a-GaZnO (Ga:Zn = 5:1), Ga atom (bonded to 4 O at 1.81 to 1.86 Å) (the higher in coupling of 2 such), defect-free, quenched sample 5 by r2SCAN with semicore states (remark: such values missed their lab check; a learned potential made the glass) → quadrupole interaction constant C_Q of the ⁷¹Ga nucleus 17.5 MHz
a-GaZnO (Ga:Zn = 2:1), Ga atom (bonded to 4 O at 1.81 to 1.85 Å), defect-free, quenched sample 5 by r2SCAN with semicore states (remark: such values missed their lab check; a learned potential made the glass) → quadrupole interaction constant C_Q of the ⁷¹Ga nucleus 7.0 MHz